Simulation summary

We ran PBEsol ΔSCF on r²SCAN+rVV10 geometries on a Cl atom (in Cl4Mo; bonded to Mo, and to 3 Mo of the surface; one of 2 alike) of the adsorbed product of the step MoCl5 → MoCl4* + Cl* on pristine Mo(110) (coverage 0.89 per nm²) (remark: its lab check passed, but had no case like this; the product may have lower forms) and found that its Cl 2p3/2 core-level binding energy (CLBE, Fermi-level reference, aligned to one measured peak) is 199.51 eV. When the reaction [C4H9O3P]H* + HfCl4 → [C4H9O3P]HfCl3* + HCl at a full inhibitor layer of butylphosphonic acid (bound by BuPO3H2 + OH* → PC4H10O3* + H2O; 3.3 per nm²), less one molecule per cell, on non-crystalline HfO2 with 6.7 surface OH groups per square nanometer (1.19 nm² cell, gas at 10 Pa) is calculated with transition-state theory on HSE06-D3(BJ)//r²SCAN+rVV10 (remark: not checked against measurements; one patch of a glass that a learned potential made; the reference layer relaxed to a lower form; with estimated vibrations), the lg(r_net / s⁻¹) per site, competing pathways excluded, T = 150 °C is 1.6, the lg(r_net / s⁻¹) per site, competing pathways excluded, T = 250 °C is 3.6 and the lg(r_net / s⁻¹) per site, competing pathways excluded, T = 350 °C is 4.0.